DFT results

[r2SCAN+rVV10//rev-vdW-DF2] surface reaction SiH2I2* → SiHI2* + H* over IrSi(011), Si-terminated, axes b < a < c, with a preadsorbed Si density of 7.6 per nm², in-plane cell area 1.57 nm² (remark: not checked against measurements): ΔrE for separately adsorbed species = -2.65 eV
[RPBE//rev-vdW-DF2] the reaction Al(N(CH3)2)2(Me-amd)* → Al(N(CH3)2)(Me-amd)* + N(CH3)2* on Al-terminated Ni2Al3(10-11), Me-amd: N,N'-dimethylacetamidinate (remark: this method puts whole depositions too far uphill): ΔrE for separately adsorbed species = -0.87 eV
[HSE06-D3(BJ)//r2SCAN+rVV10] otherwise clean AlAs(110) surface, reaction Al(CH3)2* → AlCH3* + CH3* (decomposition of an adsorbed fragment; the group's CH3 moves to a surface Al atom that is bonded to its site, and its Al atom bonds to a surface As atom that is two bonds from its site) at two bonded surface atoms (Al-CH3 and As-Al(CH3)2), A = 1.36 nm² per surface cell (remark: not checked against measurements; the surface rearranged as it relaxed): energy change of the reaction = -0.02 eV, energy of reaction to the product, lowest-energy site found = -0.17 eV
[RPBE//rev-vdW-DF2] elementary step N2O* → N2* + O* on the Rh(111) surface precovered by 2.5 Me-amd nm⁻², 1.57 nm² cell, Me-amd: N,N'-dimethylacetamidinate (remark: not checked against measurements): ΔrE for separately adsorbed species = -2.43 eV